First-principles data

K2Li2O4Pb (C2/m) by DFT-LDA => mean electron mass 0.43 electron masses
AlAs2Ga3SeSn (Cm) by DFT (PBEsol) => energy of formation -0.26 eV per atom
HfW2O8 (hafnium tungstate) (P-3m1), +1.6% biaxial strain in (0001), no Poisson relaxation by HSE06+D3 => calculated band gap 5.24 eV
HgSeTe3Zn3 (Pmm2) by HISS+SOC => calculated band gap 1.41 eV
Nb3W5 (Im-3m) by PET-MAD-S 1.6 (machine-learned potential) => longitudinal speed of sound in a polycrystal 4.439 km/s, transverse speed of sound in a polycrystal 2.338 km/s, elastic Debye temperature 304.4 K
NTi2Zn MAX phase, -1% (0001) biaxial strain by WC => calculated band gap 0.00 eV
MnCo5Pd2 (I4/mmm) by MS-B86bl (remark: doubtful: it includes the strain energy of another functional's geometry) => energy of formation -0.07 eV per atom
Co4CuNb (F-43m) by PET-OMat-S (machine-learned potential) => volume 12.1 Å³ per atom